First-principles data

Calculations on AcRuIrGe2 [I-4m2] with r2SCAN yield a n(Ac 6d) per atom summed over filled states of 2.1, a normalized first moment of the occupied Ac 6d projected density of states about EF of -3.51 eV, a n(Ac 5f) per atom summed over filled states of 0.5, a normalized first moment of the occupied Ac 5f projected density of states about EF of -3.64 eV, a n(Ru 4d) per atom summed over filled states of 7.4 and a normalized first moment of the occupied Ru 4d projected density of states about EF of -2.45 eV. Calculations on K4AmO4 [No. 12] with r2SCAN yield a n(K 3p) per atom summed over filled states of 5.9, a centre of gravity of the occupied K 3p states with respect to the top of the valence band of -14.52 eV, a n(Am 6d) per atom summed over filled states of 1.4, a centre of gravity of the occupied Am 6d states with respect to the top of the valence band of -3.32 eV, a n(Am 5f) per atom summed over filled states of 5.9 and a centre of gravity of the occupied Am 5f states with respect to the top of the valence band of -1.59 eV. With r²SCAN+rVV10, we obtain for Cs2NaGaCl6 [No. 164] a n(Cs 5p) per atom summed over filled states of 6.0, a centre of gravity of the occupied Cs 5p states with respect to the top of the valence band of -5.90 eV, a n(Ga 4s) per atom summed over filled states of 0.9, a centre of gravity of the occupied Ga 4s states with respect to the top of the valence band of -6.60 eV, a n(Ga 4p) per atom summed over filled states of 1.6 and a n(Cl 3p) per atom summed over filled states of 5.6. With r2SCAN, we obtain for BaLaN4 [C2] a n(Ba 5p) per atom summed over filled states of 5.9, a normalized first moment of the occupied Ba 5p projected density of states about EF of -13.53 eV, a n(La 5d) per atom summed over filled states of 1.8, a normalized first moment of the occupied La 5d projected density of states about EF of -3.52 eV, a n(La 4f) per atom summed over filled states of 0.3 and a normalized first moment of the occupied La 4f projected density of states about EF of -2.02 eV. Calculations on La3Ni2Al7 [No. 166] with r2SCAN yield a n(Al 3p) per atom summed over filled states of 2.2 and a normalized first moment of the occupied Al 3p projected density of states about EF of -2.89 eV. With r2SCAN, we obtain for Rh3SnB [No. 140] a n(Rh 4d) per atom summed over filled states of 8.3, a normalized first moment of the occupied Rh 4d projected density of states about EF of -2.84 eV, a n(Sn 5s) per atom summed over filled states of 1.3, a normalized first moment of the occupied Sn 5s projected density of states about EF of -8.46 eV, a n(Sn 5p) per atom summed over filled states of 2.4 and a normalized first moment of the occupied Sn 5p projected density of states about EF of -4.18 eV. With r²SCAN+U, we obtain for Pu2ClF6 [No. 71] a n(Pu 6d) per atom summed over filled states of 1.0, a normalized first moment of the occupied Pu 6d projected density of states about EF of -5.61 eV, a n(Pu 5f) per atom summed over filled states of 4.8, a normalized first moment of the occupied Pu 5f projected density of states about EF of -2.17 eV, a n(Cl 3p) per atom summed over filled states of 5.3 and a normalized first moment of the occupied Cl 3p projected density of states about EF of -2.56 eV. With r²SCAN+rVV10, we obtain for Cs2Zn3GeAs4 [No. 21] a n(Cs 5p) per atom summed over filled states of 6.0, a normalized first moment of the occupied Cs 5p projected density of states about EF of -9.24 eV, a n(Zn 3d) per atom summed over filled states of 10, a normalized first moment of the occupied Zn 3d projected density of states about EF of -7.21 eV, a n(Ge 4s) per atom summed over filled states of 1.3 and a normalized first moment of the occupied Ge 4s projected density of states about EF of -9.57 eV. Calculations on Ca3VPd12 [P4/mmm] with r2SCAN yield a n(V 3d) per atom summed over filled states of 3.6, a normalized first moment of the occupied V 3d projected density of states about EF of -2.04 eV, a n(Pd 4d) per atom summed over filled states of 9.5 and a normalized first moment of the occupied Pd 4d projected density of states about EF of -2.45 eV. With r2SCAN, we obtain for Pt2BiTe [No. 187] a n(Pt 5d) per atom summed over filled states of 9.1, a normalized first moment of the occupied Pt 5d projected density of states about EF of -3.28 eV, a n(Bi 6s) per atom summed over filled states of 1.9, a normalized first moment of the occupied Bi 6s projected density of states about EF of -11.09 eV, a n(Bi 6p) per atom summed over filled states of 2.9 and a normalized first moment of the occupied Bi 6p projected density of states about EF of -3.97 eV. Calculations on Cs2TcI2Br4 [No. 139] with r²SCAN+rVV10 yield a n(Cs 5p) per atom summed over filled states of 6.0, a centre of gravity of the occupied Cs 5p states with respect to the top of the valence band of -7.08 eV, a n(Tc 4d) per atom summed over filled states of 5.4, a centre of gravity of the occupied Tc 4d states with respect to the top of the valence band of -2.86 eV, a n(I 5p) per atom summed over filled states of 5.4 and a centre of gravity of the occupied I 5p states with respect to the top of the valence band of -1.28 eV. With r2SCAN, we obtain for Cs2CdF4 [No. 139] a n(Cs 5p) per atom summed over filled states of 5.9, a centre of gravity of the occupied Cs 5p states with respect to the top of the valence band of -5.46 eV, a n(Cd 4d) per atom summed over filled states of 9.9, a centre of gravity of the occupied Cd 4d states with respect to the top of the valence band of -5.05 eV, a n(F 2p) per atom summed over filled states of 5.8 and a centre of gravity of the occupied F 2p states with respect to the top of the valence band of -1.45 eV. Calculations on Zr4Ga3Al [No. 25] with r2SCAN yield a n(Zr 4d) per atom summed over filled states of 3.0, a normalized first moment of the occupied Zr 4d projected density of states about EF of -1.44 eV, a n(Ga 4s) per atom summed over filled states of 1.1, a normalized first moment of the occupied Ga 4s projected density of states about EF of -6.57 eV, a n(Ga 4p) per atom summed over filled states of 2.4 and a normalized first moment of the occupied Ga 4p projected density of states about EF of -2.28 eV. Calculations on K2NaPbF6 [No. 14] with r2SCAN yield a n(K 3p) per atom summed over filled states of 6.0, a centre of gravity of the occupied K 3p states with respect to the top of the valence band of -12.15 eV, a n(Pb 6s) per atom summed over filled states of 1.4, a centre of gravity of the occupied Pb 6s states with respect to the top of the valence band of -6.06 eV, a n(Pb 6p) per atom summed over filled states of 0.7 and a centre of gravity of the occupied Pb 6p states with respect to the top of the valence band of -4.71 eV. Calculations on YbPtIn4 [No. 63] with r2SCAN yield a n(In 5s) per atom summed over filled states of 1.0, a normalized first moment of the occupied In 5s projected density of states about EF of -5.72 eV, a n(In 5p) per atom summed over filled states of 2.0 and a normalized first moment of the occupied In 5p projected density of states about EF of -3.32 eV. Calculations on YAg6F12 [No. 148] with r2SCAN yield a n(Ag 4d) per atom summed over filled states of 9.6, a normalized first moment of the occupied Ag 4d projected density of states about EF of -2.01 eV, a n(Y 4d) per atom summed over filled states of 1.0, a normalized first moment of the occupied Y 4d projected density of states about EF of -4.56 eV, a n(F 2p) per atom summed over filled states of 5.6 and a normalized first moment of the occupied F 2p projected density of states about EF of -4.05 eV. With r²SCAN+rVV10, we obtain for BiHg4S2Cl5 [P21] a n(Bi 6s) per atom summed over filled states of 2.0, a centre of gravity of the occupied Bi 6s states with respect to the top of the valence band of -9.17 eV, a n(Bi 6p) per atom summed over filled states of 1.8, a n(Hg 5d) per atom summed over filled states of 9.9, a centre of gravity of the occupied Hg 5d states with respect to the top of the valence band of -5.49 eV and a n(S 3p) per atom summed over filled states of 4.8. With r²SCAN+U, we obtain for Ra2Fe(HP2O7)(P2O7) [No. 1] a n(O 2p) per atom summed over filled states of 5.1 and a centre of gravity of the occupied O 2p states with respect to the top of the valence band of -2.83 eV. With r2SCAN, we obtain for InAlMoO6 [No. 102] a n(In 5s) per atom summed over filled states of 0.5, a centre of gravity of the occupied In 5s states with respect to the top of the valence band of -5.60 eV, a n(In 5p) per atom summed over filled states of 0.7, a centre of gravity of the occupied In 5p states with respect to the top of the valence band of -3.98 eV, a n(Al 3p) per atom summed over filled states of 0.6 and a centre of gravity of the occupied Al 3p states with respect to the top of the valence band of -4.42 eV. With r2SCAN, we obtain for RhGeO4 [I41md] a n(Rh 4d) per atom summed over filled states of 6.9, a normalized first moment of the occupied Rh 4d projected density of states about EF of -3.32 eV, a n(Ge 4s) per atom summed over filled states of 0.6, a normalized first moment of the occupied Ge 4s projected density of states about EF of -8.64 eV, a n(Ge 4p) per atom summed over filled states of 0.9 and a normalized first moment of the occupied Ge 4p projected density of states about EF of -5.94 eV. With r2SCAN, we obtain for TaAgZn2 [P4/mmm] a n(Ta 5d) per atom summed over filled states of 4.6, a normalized first moment of the occupied Ta 5d projected density of states about EF of -2.14 eV, a n(Ag 4d) per atom summed over filled states of 9.9, a normalized first moment of the occupied Ag 4d projected density of states about EF of -5.26 eV, a n(Zn 3d) per atom summed over filled states of 9.9 and a normalized first moment of the occupied Zn 3d projected density of states about EF of -7.56 eV. Calculations on TlBaAsS4 [No. 11] with r²SCAN+rVV10 yield a n(Tl 6s) per atom summed over filled states of 1.9, a centre of gravity of the occupied Tl 6s states with respect to the top of the valence band of -3.58 eV, a n(Tl 6p) per atom summed over filled states of 0.9, a n(Ba 5p) per atom summed over filled states of 6.0, a centre of gravity of the occupied Ba 5p states with respect to the top of the valence band of -11.78 eV and a n(As 4s) per atom summed over filled states of 1.4. Calculations on La5CuBi3 [P63/mcm] with r²SCAN+rVV10 yield a n(Bi 6s) per atom summed over filled states of 1.6, a normalized first moment of the occupied Bi 6s projected density of states about EF of -10.83 eV, a n(Bi 6p) per atom summed over filled states of 3.6 and a normalized first moment of the occupied Bi 6p projected density of states about EF of -2.40 eV. Calculations on PdAu6Zn [No. 139] with r2SCAN yield a n(Pd 4d) per atom summed over filled states of 9.5, a normalized first moment of the occupied Pd 4d projected density of states about EF of -2.55 eV, a n(Au 5d) per atom summed over filled states of 9.8, a normalized first moment of the occupied Au 5d projected density of states about EF of -4.37 eV, a n(Zn 3d) per atom summed over filled states of 10 and a normalized first moment of the occupied Zn 3d projected density of states about EF of -7.55 eV. Calculations on NiAsP [No. 198] with r2SCAN yield a n(Ni 3d) per atom summed over filled states of 8.7, a normalized first moment of the occupied Ni 3d projected density of states about EF of -2.86 eV, a n(As 4s) per atom summed over filled states of 1.7, a normalized first moment of the occupied As 4s projected density of states about EF of -11.04 eV, a n(As 4p) per atom summed over filled states of 3.4 and a normalized first moment of the occupied As 4p projected density of states about EF of -3.77 eV. Calculations on Pr2SbO5F [No. 14] with r2SCAN yield a n(Pr 5d) per atom summed over filled states of 1.1, a centre of gravity of the occupied Pr 5d states with respect to the top of the valence band of -2.58 eV, a n(Sb 5s) per atom summed over filled states of 0.7, a centre of gravity of the occupied Sb 5s states with respect to the top of the valence band of -7.36 eV, a n(Sb 5p) per atom summed over filled states of 1.1 and a centre of gravity of the occupied Sb 5p states with respect to the top of the valence band of -4.11 eV. Calculations on La2MgNi4Ge3 [No. 115] with r2SCAN yield a n(La 5d) per atom summed over filled states of 2.3, a normalized first moment of the occupied La 5d projected density of states about EF of -2.57 eV, a n(La 4f) per atom summed over filled states of 0.2, a normalized first moment of the occupied La 4f projected density of states about EF of -1.73 eV, a n(Ni 3d) per atom summed over filled states of 8.9 and a normalized first moment of the occupied Ni 3d projected density of states about EF of -1.84 eV. Calculations on Sc4Fe2In5 [No. 10] with r2SCAN yield a n(Sc 3d) per atom summed over filled states of 1.9, a normalized first moment of the occupied Sc 3d projected density of states about EF of -1.57 eV, a n(Fe 3d) per atom summed over filled states of 6.8, a normalized first moment of the occupied Fe 3d projected density of states about EF of -2.08 eV, a n(In 5s) per atom summed over filled states of 1.2 and a normalized first moment of the occupied In 5s projected density of states about EF of -5.62 eV. Calculations on KTP-type KCr(PO4)F with r²SCAN+U yield a n(K 3p) per atom summed over filled states of 6.0, a centre of gravity of the occupied K 3p states with respect to the top of the valence band of -12.02 eV, a n(Cr 3d) per atom summed over filled states of 4.0, a centre of gravity of the occupied Cr 3d states with respect to the top of the valence band of -2.53 eV, a n(P 3p) per atom summed over filled states of 1.0 and a centre of gravity of the occupied P 3p states with respect to the top of the valence band of -5.71 eV. Calculations on lithium trivanadate (LiV3O8) [No. 11] with r2SCAN yield a n(V 3d) per atom summed over filled states of 2.9, a centre of gravity of the occupied V 3d states with respect to the top of the valence band of -3.30 eV, a n(O 2p) per atom summed over filled states of 4.7 and a centre of gravity of the occupied O 2p states with respect to the top of the valence band of -2.37 eV. With r2SCAN, we obtain for Sr12Ag6Al [No. 204] a n(Ag 4d) per atom summed over filled states of 9.9, a normalized first moment of the occupied Ag 4d projected density of states about EF of -5.07 eV, a n(Al 3p) per atom summed over filled states of 3.6 and a normalized first moment of the occupied Al 3p projected density of states about EF of -0.74 eV. With r2SCAN, we obtain for TcAlGe [No. 107] a n(Tc 4d) per atom summed over filled states of 6.4, a centre of gravity of the occupied Tc 4d states with respect to the top of the valence band of -2.29 eV, a n(Al 3p) per atom summed over filled states of 2.1, a centre of gravity of the occupied Al 3p states with respect to the top of the valence band of -4.44 eV, a n(Ge 4s) per atom summed over filled states of 1.3 and a centre of gravity of the occupied Ge 4s states with respect to the top of the valence band of -9.08 eV.